We ran PBEsol on the band of the rock of CH3 bonded to Si (the 3rd highest in wavenumber of 3 such; 4 modes per cell) on amorphous SiO2 with 2.1 OSiMe3/nm² and 2.1 OH/nm² (simulation cell of 1.5 nm²) (remark: not checked against measurements; one small patch, and a learned potential made the glass) and found that its per-cell infrared absorption intensity for light polarized normal to the surface is 1.6 km/mol.